First-principles data

r²SCAN run on added oxygen atom in amorphous Ta4N5, single-cell value, strongest binding site, Ta neighbor distances 1.95/2.15/2.36 Å, w/o ZPE (remark: not checked against measurements; a most stable site has a host atom moved to another place, and a lower one may have been missed; a learned potential made the glass) finished: dissolution energy per atom from gaseous triplet O2 at the most stable site = -4.36 eV
PW6B95-D3(BJ)//ωB97X-D3(BJ) run on vapor-phase oxidative addition (OA) step Pt(CH3)2(CO) + CH3CH2I → Pt(C2H5)(CH3)2I(CO) (remark: the same calculation in ωB97M-V missed its lab check on activation energies; backside and radical paths weren't searched) finished: enthalpy barrier at 298 K with respect to the free reactants on the singlet potential energy surface = 32.6 kJ/mol
r²SCAN run on a-InGaO (In:Ga = 3:1), O atom (bonded to 3 In; 3.83 Å from the defect) at an O vacancy holding one H (charge +1; as H on metal; the missing O was bonded to 3 In and 1 Ga; nearest metals In at 2.0 Å, In at 2.1 Å, Ga at 2.1 Å, In at 2.7 Å and Ga at 3.7 Å) (remark: not checked against measurements; a learned potential made the glass; without the cell's charged background, about 0.2 eV higher per unit of positive charge; with the core hole its sign may differ) finished: O 1s binding energy shift without final-state effects, relative to the O average in the defect-free film = -0.49 eV, initial-state contribution to the O 1s binding energy shift, referenced to the same atom with no defect present = 0.01 eV
r²SCAN run on amorphous In-Ga-Zn-O (In:Ga:Zn = 1:3:2), Ga atom (bonded to 4 O at 1.85 to 1.92 Å), non-defective cell, melt-quench realization 8 (remark: such values missed their lab check; a learned potential made the glass) finished: ⁷¹Ga QCC (C_Q) = -16.5 MHz, electric-field-gradient (EFG) asymmetry η = 0.87
r²SCAN run on a-InZnO (In:Zn = 1:1), O atom (bonded to 3 In and 1 Zn at 2.10 to 2.24 Å), non-defective cell, melt-quench realization 6 (remark: such values missed their lab check; a learned potential made the glass) finished: ¹⁷O quadrupolar coupling constant C_Q = 2.66 MHz, electric-field-gradient (EFG) asymmetry η = 0.41
rev-vdW-DF2 run on NH2NH(ads) on PhEt/Mo(321) (PhEt coverage 1.2 nm⁻²), 1.67 nm² cell, PhEt: ethylbenzene (remark: this method missed its lab check on clean surfaces) finished: formation energy ΔEf with respect to gaseous NH3 and H2 = -0.25 eV
DD-PBE0 on HSE06 geometries run on monoclinic HfO2 (P21/c), F on O's site next to Sn on Hf's site, charge 0, spin 1/2, on the O site with 3 Hf at a mean 2.08 Å, about C1 symmetry, nucleus: O with 3 Hf at 2.09 to 2.20 Å, 2.55 Å from the atom with the most spin (remark: this charge is never the stable one) finished: isotropic ¹⁷O hyperfine constant A_iso = -54.0 MHz, anisotropic ¹⁷O hyperfine coupling constant b (A∥ = a + 2b) = -9.44 MHz, electric quadrupole interaction constant eQV_zz/h of O-17 = 0.98 MHz, Voronoi atomic spin population ρ = 0.072 electrons
r2SCAN+rVV10 run on amorphous-phase La2Hf2O7, reaction La-O + NH3 → La-NH2 + H-O of one molecule with one La-O bond, at one 2.41 Å bond picked for a low transition state and for a low product, with the attacked La bonded to 6 O, and the leaving O to 1 Hf and 2 La at angles of 86° and 117° to the bond, at the transition state (remark: a learned potential made the glass; other bonds change too) finished: Bader charge on the attacked La atom = 2.14 e, atoms-in-molecules (AIM) net charge of the leaving oxygen = -1.34 e, net atomic charge of the molecule's N from Bader analysis = -1.48 e, Bader charge q(H) of the transferred atom = 0.55 e
rev-vdW-DF2 run on SiCl3N(C(CH3)(NCH(CH3)2))(CH(CH3)2)* → SiCl2N(C(CH3)(NCH(CH3)2))(CH(CH3)2)* + Cl* on the Co/Si-terminated CoSi2(110) surface finished: TS Si···Cl distance (bond cleavage) = 2.31 Å, ν‡ (magnitude of the imaginary frequency, fixed slab) = 1 1/cm, total net Bader charge of the adsorbed species in the TS geometry = -0.39 e, ΔZPE‡ (forward) = -0.03 eV
r2SCAN+rVV10 run on Gd-doped monoclinic Hf0.5Zr0.5O2 (P21/c) with Gd on 12.5% of cation sites and charge-compensating vacancies on 3.12% of O sites, lattice-matched to the polar phase's (001) plane under 0% biaxial strain, own minimum-energy orientation, cation disorder from a single Hf14Zr14Gd4O62 SQS (remark: not checked against measurements) finished: total energy difference with respect to the Pca2_1 ferroelectric film = -5.5 meV per formula unit
LAK on r2SCAN geometries run on a-InZnO (In:Zn = 1:3), O atom (bonded to 2 In and 1 Zn; to 2 In and 2 Zn without the defect; 2.66 Å from the defect) at an O vacancy (charge +2; the missing O was bonded to 1 In and 4 Zn; nearest metals Zn at 2.0 Å, Zn at 2.1 Å, Zn at 2.3 Å, In at 2.4 Å and Zn at 3.0 Å) (remark: such values missed their lab check; a learned potential made the glass; includes a lasting rearrangement of the glass) finished: ¹⁷O quadrupolar coupling constant C_Q = -3.37 MHz
optB88-vdW//rev-vdW-DF2 run on reaction TiCpCl3* + Si* → TiCpCl2* + SiCl* on Si/Ti-terminated Ti5Si3(0001) (remark: the same calculation in rev-vdW-DF2 missed its lab check; the program warned about an electronic state) finished: activation energy Ea (reference: reactants adsorbed separately) = 1.54 eV
HSE06 on r2SCAN+rVV10 geometries run on Gd on the Hf sublattice paired with a missing O atom at the 180° ferroelectric domain wall on (100) in polar orthorhombic (Pca2₁) Hf0.5Zr0.5O2, opposite tetragonal pattern in the two domains, no polar-layer offset, cation species alternating plane by plane along [001], defect complex of charge +1 at fractional coordinates (0, 0, 0) and (0.25, -0.25, 0.25) of the nonpolar parent phase, 3-fold oxygen site, one complex per 51 Å² of wall (remark: not checked against measurements; uncorrected for its images' field, which can attract the wall) finished: absolute energy difference between the two domains = 0.007 eV
r²SCAN run on hexagonal GaN, aluminum-on-gallium substitution neighboring a tin-on-gallium substitution (Al_Ga–Sn_Ga), in the q = +1 charge state (remark: such values missed their lab check) finished: N 1s binding energy shift relative to defect-free bulk in the initial-state approximation (single atom 3.6 Å from the defect centre) = 0.51 eV
binary-encounter-Bethe (BEB) theory on G0W0 levels//ωB97X-D3(BJ) run on gaseous PbI4, name: lead tetraiodide (remark: not checked against measurements; too low, as an outer core shell is left out) finished: Maxwellian electron-impact ionization rate coefficient at Te = 2 eV = 1.4e-15 m³/s, Maxwellian electron-impact ionization rate coefficient at Te = 3 eV = 1e-14 m³/s, Maxwellian electron-impact ionization rate coefficient at Te = 5 eV = 5.7e-14 m³/s, Maxwellian electron-impact ionization rate coefficient at Te = 10 eV = 2.4e-13 m³/s
r²SCAN run on HfN (Fm-3m), I trapped at a vacancy of Hf (remark: not checked against measurements; the lowest interstitial has a host atom off its site, which may take a high barrier to reach; the small cell strains the interstitial, raising its energy) finished: log₁₀(N_vac/N_host) for a trapped I fraction of 0.5 at T = 100 °C = -93.2, log₁₀(N_vac/N_host) for a trapped I fraction of 0.5 at T = 400 °C = -51.4, log₁₀(N_vac/N_host) for a trapped I fraction of 0.5 at T = 800 °C = -32.1
BEEF-vdW on rev-vdW-DF2 geometries run on clean rutile SnO2(110), ordered monolayer of the thiol C11H22S (R-SH → RS* + H*, R = undec-10-enyl, H* on a surface anion), surface density 2.33 molecules per nm², 1 in each cell (remark: not checked against measurements; sensitive to the slab's thickness) finished: ΔE_rxn per molecule (vs uncoated surface + gas, negative if favourable) = -2.18 eV
HSE run on diamond cubic Si, substitutional nitrogen dopant neighboring a substitutional antimony dopant (N_Si–Sb_Si), lowest-energy configuration for each charge state finished: change in defect formation energy at -1.5% volumetric strain under hydrostatic deformation, charge state 0 = -111 meV, change in defect formation energy at +1.5% volumetric strain under hydrostatic deformation, charge state 0 = 104 meV, E_f(ε) − E_f(0) for charge state q = 0, biaxial strain ε = -2% in the (001) plane, most favorable orientation = -227 meV, E_f(ε) − E_f(0) for charge state q = 0, biaxial strain ε = +2% in the (001) plane, most favorable orientation = 143 meV, formation enthalpy change of the defect in charge state 0 with uniaxial loading along [110] to -1% strain, preferred orientation = -121 meV, formation enthalpy change of the defect in charge state 0 with uniaxial loading along [110] to +1% strain, preferred orientation = -41 meV
r²SCAN run on W_i in amorphous SiO2, net charge +2, Fermi energy at midgap, cell average over ground-state sites (remark: not checked against measurements; a learned potential made the glass) finished: solution energy relative to bulk W = 6.92 eV, incorporation energy relative to an isolated W atom = -1.01 eV
GGA-PBEsol run on (Dy, Ta) co-doped anatase TiO2 (1 Dy_Ti + 1 Ta_Ti in 16 f.u.), lowest-energy configuration found, zero stress, space group P1, axes of the ideal anatase cell with a ≤ b (remark: not checked against measurements; the cell is polar, so this may be a frozen ferroelectric's response; includes local shifts around the defects) finished: formal-charge ionic polarization = 2.6 μC cm⁻²
HSE run on monoclinic Ga2O3, tin-on-gallium substitution neighboring a missing gallium atom (Sn_Ga–v_Ga), charge 0, spin 1, on the Ga site with 4 O at a mean 1.84 Å and the Ga site with 4 O at a mean 1.84 Å, about C2h symmetry, nucleus: Ga with 6 O at 1.92 to 2.08 Å, 1.98 Å from the atom with the most spin, mean of 4 alike finished: ⁶⁹Ga nuclear quadrupole coupling eQV_zz/h = 12.4 MHz, EFG asymmetry (Vxx − Vyy)/Vzz = 0.20, Voronoi atomic spin population ρ = -0.007 electrons, net s-electron spin within the atom's projector augmented-wave sphere = -0.005 electrons, p contribution to the site's PAW-sphere spin magnetisation = -0.007 electrons, d contribution to the site's PAW-sphere spin magnetisation = 0.001 electrons
PBEsol (partly with r2SCAN force constants) + T-matrix and Boltzmann transport run on wurtzite zinc oxide, K replacing Zn, charge -1, no free-carrier scattering, 1e20 defects/cm³ (remark: the same calculation in r2SCAN missed its lab check on dopants that give free carriers; the defect's scattering is probably a little low) finished: mean phonon-defect scattering rate at 1.5 THz (force-constant perturbation only) = 43 ns⁻¹, mean phonon-defect scattering rate at 2 THz (force-constant perturbation only) = 110 ns⁻¹, mean phonon-defect scattering rate at 3 THz (force-constant perturbation only) = 52 ns⁻¹, mean phonon-defect scattering rate at 4 THz (force-constant perturbation only) = 42 ns⁻¹
HISS run on defect complex of N_O and F near the interface of amorphous SiO2 on amorphous InGaZnO4, within non-crystalline InGaZnO4, 1.3 Å from interface no. 1 (remark: one site in one model; a metastable level in HSE06; the glass itself may hold the carrier; includes a wider rearrangement of the stack; its depth differs with its charge; the same calculation in HSE06 missed its lab check) finished: Et − Ev (0/-1), a-InGaZnO4 = 2.94 eV
rev-vdW-DF2 run on the reaction SiH2I2* → SiHI2* + H* on Si-terminated tetragonal MoSi2(112) precovered with 3.6 (Cp) per nm², 1.65 nm² cell (remark: this method missed its lab check on clean surfaces' barriers; the layer rearranges into a higher form than its reference, and a lower one may exist; the search may have missed a lower arrangement of the layer; the barrier may be too low, as DFT didn't follow the whole path; the clean surface was searched harder than the layer; the clean surface's cell may differ in width) finished: ΔΔE_TS (covered − clean, each vs. gas phase) = 1.31 eV
HISS run on defect complex of N_O and H near the interface of amorphous Al2O3 on amorphous InGa3Zn2O8, within non-crystalline InGa3Zn2O8, 6.3 Å from interface no. 1 (remark: one site in one model; a metastable level in HSE06; the glass itself may hold the carrier; includes a wider rearrangement of the stack; an unsure charge correction; the same calculation in HSE06 missed its lab check) finished: Et − Ev (+3/+2), a-InGa3Zn2O8 = 2.91 eV
optB88-vdW//rev-vdW-DF2 run on the reaction Cu(P(CH3)3)(acac)* → Cu(acac)* + P(CH3)3* on Al/Cu-terminated θ-CuAl2(101), acac: acetylacetonate (remark: the same calculation in rev-vdW-DF2 missed its lab check) finished: ETS − EIS, with the adsorbed reactant as initial state = 0.26 eV, apparent activation barrier, referenced to the gas-phase reactant = -2.60 eV
GGA-PBEsol run on amorphous InGaZnO4 surface carrying 6.9 × 10¹⁴ OH/cm², band of the rock of CH3 bonded to C (mixed with the twist of CH2 bonded to C and Zn; the lower in wavenumber of 2 such; 2 modes per cell) at the reacting site after the step O-H* + ZnEt2 → O-ZnEt* + C2H6, in-plane cell area of 1.2 nm² (remark: such values missed their lab check in r2SCAN+rVV10; one small patch, and a learned potential made the glass; the product may have lower forms) finished: mean harmonic wavenumber weighted by IR intensity = 923 1/cm
r2SCAN ΔSCF on r2SCAN+rVV10 geometries run on Si0.5Ge0.5(100) slab with one Si-bound OH and one Ge-bound H per dimer, alternating between the two sides of the row, surface O atom (bonded to Si and Ge; 1.3 Å below the adsorbate-free surface's top heavy atom) beside reacted F2 (split into 2 × F (on Si)), surface coverage 0.82 nm⁻² (remark: one random arrangement of the alloy; other products may be lower) finished: O 1s BE (vs. E_vac of the adsorbate-free surface, one-point calibration to experiment) = 535.21 eV
r2SCAN+rVV10 run on single Mn adatom at a densely packed step edge of Ag(100) finished: total-energy difference, adatom at the base of the step minus adatom on the terrace = -0.395 eV
HSE06 ΔSCF on r2SCAN+rVV10 geometries run on hydroxylated bixbyite In2O3(111) surface with 3.4 bridging OH groups per nm², surface In atom (bonded to 5 O, and to O of the adsorbate; 1.4 Å below the adsorbate-free surface's top heavy atom; one of 2 alike) beside the adsorbed product of the step OH* + CF3COOH → O2CCF3* + H2O, surface coverage 0.56 nm⁻² (remark: its lab check passed, but had no case like this; the product may have lower forms) finished: XPS chemical shift of In 3d5/2 from the substrate component = 0.21 eV
r²SCAN run on an extra Ga atom in densified amorphous SiO2, charge 0, mean over cells' lowest sites (remark: not checked against measurements; the glass is a bond-switching model) finished: solution energy relative to bulk Ga = 2.52 eV, incorporation energy relative to an isolated Ga atom = -0.32 eV
HSE06 + transition-state theory with r2SCAN prefactors run on vacant O site in amorphous In–Sn–Zn oxide (In:Sn:Zn = 3:1:2), per-site values, averaged (remark: a learned potential made the glass; not checked against measurements) finished: order of magnitude (log10) of the per-second rate of the vacancy's lowest-barrier move at 100 °C, charge state +2 = 4.2